First-principles data

Ce4TiO4Se4 [C2/m] by DFT (r2SCAN) -> average volume per atom 21.1 Å3/atom
Ca3Pd4Sn2 [C2/m] by DFT (r2SCAN) -> average volume per atom 22.7 Å3/atom
Ta3Se2 [Aem2] by r²SCAN+rVV10 -> average volume per atom 19.8 Å3/atom
Tl3Sr2NpSe6 [C2/m] by r²SCAN+rVV10 -> average volume per atom 30.6 Å3/atom
Ba3Rh4In4 [I-43m] by DFT (r2SCAN) -> average volume per atom 25.8 Å3/atom
Fr2In4O7 [P-31m] by DFT (r2SCAN) -> average volume per atom 16.7 Å3/atom
Co4Al3Ge [Pmmm] by DFT (r2SCAN) -> average volume per atom 11.5 Å3/atom
La2GeS [I41/amd] by r²SCAN+rVV10 -> average volume per atom 28.0 Å3/atom
Ca7RhN6 [Ibam] by DFT (r2SCAN) -> average volume per atom 16.0 Å3/atom
Ca11Mn2N10 [Cm] by DFT (r2SCAN) -> average volume per atom 17.6 Å3/atom
Al3H7S [P3m1] by r²SCAN+rVV10 -> average volume per atom 13.2 Å3/atom
AgAlSi2O6 [C2/c] by DFT (r2SCAN) -> average volume per atom 13.1 Å3/atom